First-principles data

Compound  Space group  Functional  Result
CsRb4F5  R-3m  r2SCAN+rVV10  net spin moment 0.00 μB per atom
Ti4N5  P-1  r²SCAN  mass per unit volume 4.71 g/cc; ΔE vs. competing phases 45 meV per atom; energy of cohesion 6.46 eV atom⁻¹; DOS at the Fermi level 0.21 per eV per atom
spinel Lu2MgS4  -  PBE  net spin moment 0.00 μB per atom
LiScP2Se6  P-31c  HSEsol  calculated energy gap 2.63 eV